Computed values

* Ba2YLuO5 in P1: HSE06 Y–neighbour distance averaged over the 4 closest atoms 2.188 Å